DFT results

formula  case  theory  remark  result
Ru(0001), with a quarter layer of O in hcp hollows (2×2)  C atom (bonded to O, and to Ru of the surface) of intact adsorbed CO, coverage 0.99 per nm²  RPBE ΔSCF on r2SCAN+rVV10 geometries  -  C 1s binding energy (referenced to the Fermi level, calibrated to one measured line) 285.44 eV
(101) face of alpha-cristobalite SiO2 carrying 4.9 hydroxyls per square nanometre as single silanols  C atom (in C4H12NSi; bonded to 2 H, N and C; one of 2 alike) of the adsorbed product of the step O-H* + SiH2(NEt2)2 → O-SiH2(NEt2)* + HNEt2, surface coverage 0.61 nm⁻²  PBEsol ΔSCF on r2SCAN+rVV10 geometries  its lab check passed, but had no case like this; the product may have lower forms  binding energy Eb of the carbon 1s level with respect to the vacuum level of the surface without adsorbates (calibrated to one measured line) 291.26 eV
amorphous HfO2 surface with OH at an areal density of 6.7 nm⁻²  C atom (bonded to 3 H and N; one of 6 alike) of intact adsorbed HfCp(NMe2)3, surface coverage 0.84 nm⁻²  HSE06 ΔSCF on r2SCAN+rVV10 geometries  its lab check passed, but had no case like this; one small patch, and a learned potential made the glass; at best metastable, as a reacted form is lower; a bond of the surface opens  binding energy Eb of the carbon 1s level with respect to the vacuum level of the surface without adsorbates (calibrated to one measured line) 290.24 eV
pristine Mo(110)  C atom (bonded to 3 H and C) of intact adsorbed EtOH, surface coverage 0.89 nm⁻²  PBEsol ΔSCF on r2SCAN+rVV10 geometries  -  C 1s binding energy (referenced to the Fermi level, calibrated to one measured line) 285.54 eV